First-principles data

Task: estimate the HSE result for a phosphorus–arsenic defect pair (P_N–As_N) in gallium mononitride (GaN) (charge +1, spin 1/2, about C1 symmetry, nucleus: Ga with 3 N at 1.92 to 1.93 Å and 1 P at 2.28 Å, 5.04 Å from the atom with the most spin) (remark: the isotropic part lacks core polarization).
Answer: ⁶⁹Ga isotropic hyperfine coupling 83.2 MHz and b(⁶⁹Ga) (axial hf term, A∥ = a + 2b) 22.3 MHz

Task: estimate the PBEsol on HSE06 geometries result for a fluorine–beryllium defect pair (F_O–Be_Ga) in monoclinic gallia (charge +1, spin 1/2, on the Ga site with 4 O at a mean 1.84 Å and the O site with 3 Ga at a mean 1.91 Å, about C1 symmetry, nucleus: Ga with 6 O at 1.91 to 2.13 Å, 2.13 Å from the atom with the most spin) (remark: the isotropic part lacks core polarization).
Answer: ⁶⁹Ga isotropic hyperfine coupling -34.0 MHz and b(⁶⁹Ga) (axial hf term, A∥ = a + 2b) -0.49 MHz

Q: What does r2SCAN on HSE06 geometries give for Mn on Ga's site in zinc-blende GaAs in F-43m (charge -1, spin 5/2, about Td symmetry, nucleus: Ga with 4 As at 2.42 to 2.47 Å, 4.02 Å from the atom with the most spin, mean of 12 alike) (remark: the isotropic part lacks core polarization; in a test radical the isotropic part was over 25% off the all-electron value)?
A: The ⁶⁹Ga isotropic hyperfine coupling is 15.5 MHz and the b(⁶⁹Ga) (axial hf term, A∥ = a + 2b) is 0.66 MHz.